- surface-hydroxylated bixbyite-structured Y2O3(111) bearing 3.1 bridge-bonded OH per nm², surface Y atom (bonded to 5 O, and to N of the adsorbate; 1.3 Å below the adsorbate-free surface's top heavy atom; one of 2 alike) beside the adsorbed product of the step O-H* + Ti(NMe2)4 → O-Ti(NMe2)3* + HNMe2, adsorbed at an areal density of 0.52/nm²: PBEsol ΔSCF on r²SCAN+rVV10 geometries (remark: its lab check passed, but had no case like this; the product may have lower forms; less sure for a transition metal in a compound) core-level Y 3d5/2 binding-energy shift (relative to the substrate's own line) 0.10 eV